Within r2SCAN meta-GGA, K₃In₃Bi₂ (#63) is found to have a shear modulus μ of 6 GPa and a Young's modulus of 16 GPa.
HfFe₆Ga₆ (#71) was studied in r2SCAN meta-GGA, where its shear modulus μ equals 78 GPa and its Young's modulus equals 197 GPa.